First-principles data

compound; symmetry; system; method; remark; IP [eV]
Pt3TeS4Se; -; neutral Te-on-Se antisite (Te_Se) in a sheet, 36-atom host supercell; HSE; doubtful; 5.80
ordered InSe0.5S0.5; -; neutral Se monovacancy (V_Se) in a sheet, 32-atom host supercell; WC; doubtful; 5.66
CdIn4Sb4S; R3m; (11-20) surface, 4.5 Å film; DFT-LDA; -; 5.10
HfSnPtSe6; Cm, monoclinic; sheet, 1 layer thick; r²SCAN+D3(BJ)-ATM; -; 5.93